DFT results

[r²SCAN+rVV10] BiAuTe2 in R-3m: mean energy of the filled tellurium 5s states measured from the valence band edge = -10.76 eV, 5p orbital population per Te atom (occupied states) = 4.4, mean energy of the filled tellurium 5p states measured from the valence band edge = -2.11 eV
[r²SCAN] LaAuIn in P-62m: heat of formation = -0.87 eV atom⁻¹
[r²SCAN] Ca2Y3Pt2 in C2/m: 4d orbital population per Y atom (occupied states) = 2.1, DOS-weighted average of E − E_F over occupied Y 4d states = -1.91 eV, 5d orbital population per Pt atom (occupied states) = 9.1, DOS-weighted average of E − E_F over occupied Pt 5d states = -3.64 eV
[r²SCAN] BaInSn6 in Amm2: imaginary dielectric function ε_2 (interband only) at 0.5 eV = 138, imaginary dielectric function ε_2 (interband only) at 0.75 eV = 97, imaginary dielectric function ε_2 (interband only) at 1 eV = 70, imaginary dielectric function ε_2 (interband only) at 1.25 eV = 48, imaginary dielectric function ε_2 (interband only) at 1.5 eV = 35, imaginary dielectric function ε_2 (interband only) at 2 eV = 23